Calculated properties

bare monoclinic HfO<sub>2</sub>(-111), reaction H2O → OH* + H* (dissociative adsorption), 1.31 nm² cell / RPBE//r2SCAN+rVV10 (remark: not checked against measurements) / adsorption energy before reaction (negative if bound): -0.68 eV / reaction energy (from the separated reactants to the product): -0.76 eV / reaction energy (from the separated reactants to the product, at the best site found): -0.83 eV
otherwise H-terminated Si(110), reaction SiH2Cl2(g) → SiH2Cl* + Cl* (dissociative adsorption) at two top atoms that face each other across a trough (bare Si and bare Si), 1.25 nm² cell / RPBE//r2SCAN+rVV10 (remark: not checked against measurements) / adsorption energy before reaction (negative if bound): 0.16 eV / reaction energy (from the separated reactants to the product): -1.53 eV
GaAs(110) clean surface, reaction GaCl3(g) → GaCl2* + Cl* (dissociative adsorption; GaCl2 goes to the Ga atom and Cl to the As atom) at two top atoms that face each other across a trough (bare Ga and bare As), 1.35 nm² cell / RPBE//r2SCAN+rVV10 (remark: not checked against measurements) / adsorption energy before reaction (negative if bound): -0.97 eV / reaction energy (from the separated reactants to the product): 0.42 eV
bare (110) face of InP, reaction In(CH3)3(g) → In(CH3)2* + CH3* (dissociative adsorption; In(CH3)2 goes to the P atom and CH3 to the In atom) at two top atoms that face each other across a trough (bare In and bare P), 1.47 nm² cell / HSE06-D3(BJ)//r2SCAN+rVV10 (remark: not checked against measurements) / adsorption energy before reaction (negative if bound): -1.53 eV / reaction energy (from the separated reactants to the product): -1.52 eV
4H-SiC(0001), with one H on each top Si atom, etch step (*C)3Si• + C2F6(g) → (*C)3SiF + CF3(CF2)(g) (the dangling bond taking F from C2F6), 0.98 nm² cell / RPBE//r2SCAN+rVV10 (remark: not checked against measurements; on the hexagonally stacked one of this polytype's two terraces) / adsorption energy before reaction (negative if bound): 0.07 eV / reaction energy (from the separated reactants to the separated products): -1.15 eV / reaction energy (from the separated reactants to the adsorbed products, before desorption): -1.07 eV / desorption energy of the gaseous product: -0.08 eV
β-Si<sub>3</sub>N<sub>4</sub>(10-10) (clean surface), etch step SF6(g) → F (on 1 Si) + SF5 (near the surface, with no covalent bond to it), with the surface's N-Si and N-Si parted (SF6 breaking its S-F bond), 1.32 nm² cell / HSE06-D3(BJ)//r2SCAN+rVV10 (remark: not checked against measurements) / adsorption energy before reaction (negative if bound): -0.32 eV / reaction energy (from the separated reactants to the product): -2.17 eV
H-covered Ge(001)-2×1, reaction SiH2Cl2(g) + H* → SiH2Cl* + HCl(g) (exchange with a surface group; the molecule's Si atom gives one of its own H atoms to the leaving group, and takes the surface's) at a surface Sn atom next to Ge, 2.56 nm² cell / HSE06-D3(BJ)//r2SCAN+rVV10 (remark: not checked against measurements) / adsorption energy before reaction (negative if bound): -0.40 eV / reaction energy (from the separated reactants to the separated products): 0.31 eV / reaction energy (from the separated reactants to the adsorbed products, before desorption): 0.01 eV / desorption energy of the gaseous product: 0.30 eV
α-quartz SiO2(0001) with 9.7 F per nm², etch step (*O)SiF3 + H(g) → *O• + SiHF3(g) (H• breaking the last Si-O back bond, from the Si side; once the site has reacted with 1 HF), 1.44 nm² cell / rev-vdW-DF2//r2SCAN+rVV10 (remark: not checked against measurements) / adsorption energy before reaction (negative if bound): -0.04 eV / reaction energy (from the separated reactants to the separated products): 1.77 eV / reaction energy (from the separated reactants to the adsorbed products, before desorption): 1.38 eV / desorption energy of the gaseous product: 0.39 eV
Al<sub>0.5</sub>Ga<sub>0.5</sub>N(0001) otherwise covered with H, reaction NH3(g) + CH3* → NH2* + CH4(g) (exchange with a surface group; the molecule's H atom bonds to the surface group's C atom, and the rest of the molecule stays on the surface) at a surface Ga atom, H on three top atoms in four, a neighbouring Ga bears H, 1.02 nm² cell / rev-vdW-DF2//r2SCAN+rVV10 (remark: not checked against measurements; one random arrangement of the alloy) / adsorption energy before reaction (negative if bound): -2.22 eV / reaction energy (from the separated reactants to the separated products): -1.07 eV / reaction energy (from the separated reactants to the adsorbed products, before desorption): -1.35 eV / desorption energy of the gaseous product: 0.28 eV
clean InAs(001)-β2(2×4), reaction H2S(g) → SH* + H* (dissociative adsorption) at the two atoms of one dimer (bare As and bare As), the dimer is a top one, 2.96 nm² cell / HSE06-D3(BJ)//r2SCAN+rVV10 (remark: not checked against measurements) / adsorption energy before reaction (negative if bound): -0.76 eV / reaction energy (from the separated reactants to the product): 0.10 eV
Si<sub>0.5</sub>Ge<sub>0.5</sub>(100) with Si–Ge dimers carrying OH on Si and H on Ge, on alternate sides of the row, etch step (*GeH)(*Si)2Si(OH) + H2O(g) → (*Si)2Si(OH)2 + *GeH2 (H2O breaking the Si-Ge dimer bond), at a site where one Si atom starts bonded to O at 1.66, Si at 2.35, Si at 2.37, Ge at 2.47 Å, 1.22 nm² cell / r2SCAN+rVV10 (remark: not checked against measurements; one random arrangement of the alloy) / adsorption energy before reaction (negative if bound): -0.64 eV / reaction energy (from the separated reactants to the product): -1.08 eV
ScF<sub>3</sub>(100) (5-fold-coordinated site), ligand transfer F* + AlCl(CH3)2 → CH3* + AlFCl(CH3), which hands CH3 to a top Sc atom (originally bonded to 5 F; already with 2 CH3 in place of as many F), 1.62 nm² cell / ωB97M-V//r2SCAN+rVV10 (remark: not checked against measurements) / adsorption energy before reaction (negative if bound): -2.47 eV
F-covered Ge(001)-2×1, reaction H2(g) + F* → H* + HF(g) (exchange with a surface group; the two bonds swap partners) at a surface Ge atom, 2.56 nm² cell / rev-vdW-DF2//r2SCAN+rVV10 (remark: not checked against measurements) / adsorption energy before reaction (negative if bound): -0.06 eV / reaction energy (from the separated reactants to the separated products): 0.16 eV / reaction energy (from the separated reactants to the adsorbed products, before desorption): -0.31 eV / desorption energy of the gaseous product: 0.47 eV
hydroxylated β-Ga<sub>2</sub>O<sub>3</sub>(010) surface (5.8 terminal OH nm⁻², 5.8 bridging OH nm⁻²), reaction OH* + H2O2 → OOH* + H2O (surface group's replacement), 1.37 nm² cell / rev-vdW-DF2//r2SCAN+rVV10 (remark: not checked against measurements) / adsorption energy before reaction (negative if bound): -0.92 eV / reaction energy (from the separated reactants to the separated products): 0.36 eV / reaction energy (from the separated reactants to the separated products, at the best site found): -0.14 eV / reaction energy (from the separated reactants to the adsorbed products, before desorption): -0.78 eV / desorption energy of the gaseous product: 1.14 eV
fluorinated α-Al<sub>2</sub>O<sub>3</sub> (0001) surface with an F coverage of 15.3 nm⁻², ligand transfer F* + SiCl(CH3)3 → Cl* + SiF(CH3)3, which hands Cl to a top Al atom (originally bonded to 3 O and 3 F), 1.37 nm² cell / RPBE//r2SCAN+rVV10 (remark: not checked against measurements) / adsorption energy before reaction (negative if bound): 0.17 eV / reaction energy (from the separated reactants to the separated products, in the surface's lowest form found): 0.95 eV
F-terminated wurtzite ZnO(10-10) with 11.9 F/nm², ligand transfer F* + CH3COCl → Cl* + CH3COF, which hands Cl to a top Zn atom (originally bonded to 4 F and 1 O), 1.34 nm² cell / RPBE//r2SCAN+rVV10 (remark: not checked against measurements; other bonds change too; the surface is metastable, as it has a lower form) / adsorption energy before reaction (negative if bound): -0.17 eV